Computed values

At the r²SCAN+rVV10 with HSE06 band edges level, a missing Sn atom in monoclinic Ag2HgSnTe2S2 (C2, No. 5) (remark: further charges may be stable) shows a transition level (+2/−2) above Ev of 0.55 eV and a transition level (+2/−2) below Ec of 0.10 eV.